1. Pb2SeTe (space group R-3m), (11-20) surface, 9.0 Å film: LAK ionization potential 4.95 eV
2. ordered WSe1.5Te0.5 (space group Pmn21, No. 31), free-standing 2D crystal, number of layers: 1: r2SCAN (remark: doubtful) ionization potential 4.90 eV
3. YCl3 (space group C2/m), sheet, 2 layers: rVV10 ionization potential 8.33 eV
4. SnSi2Ge3 (space group P3m1), (11-20) surface, 4.1 Å film, hydrogen-capped: PBE ionization potential 5.02 eV
5. Sn2ZnO3, free-standing 2D crystal: HSE06 ionization potential 5.78 eV
6. (10-10) wurtzite indium(III) nitride surface, thickness t = 6.1 Å: r2SCAN ionization potential 5.27 eV
7. Sb3GaSeS3Te2, sheet: LDA (remark: doubtful) ionization potential 5.11 eV
8. (001) cadmium hafnate surface (space group C2/m, No. 12), thickness t = 21.2 Å: r2SCAN ionization potential 6.40 eV
9. Na5LiC6 (space group Imm2), (010) surface, 12.1 Å film: r2SCAN+D3(BJ)-ATM ionization potential 4.89 eV
10. (0001) lonsdaleite germanium surface, 16.8 Å layer with hydrogen surface passivation: rSCAN ionization potential 4.45 eV
11. SiO2 (space group C2221), (110) surface, 12.9 Å film: HSEsol ionization potential 8.00 eV [expt.: SiO2 (amorphous): ionisation energy 9.4 eV]
12. GeSi2 (space group Imm2), (010) surface, 11.8 Å film, hydrogen-capped: PBE ionization potential 4.59 eV
13. WSSe (space group R3m, No. 160), free-standing 2D crystal, 2 monolayers: PBE0@PBE (remark: doubtful) ionization potential 4.91 eV
14. Ga6P3Sb2As (space group C2), (100) surface, 6.1 Å film: PBE+D3(BJ) ionization potential 5.04 eV
15. (11-20) α-lithium metaaluminate surface (space group R-3m, No. 166), thickness t = 5.7 Å: HSE06@PBE ionization potential 7.33 eV
16. (10-10) hexagonal diamond elemental silicon surface (space group P63/mmc, No. 194), 10.0 Å layer with hydrogen surface passivation: PBEsol ionization potential 4.54 eV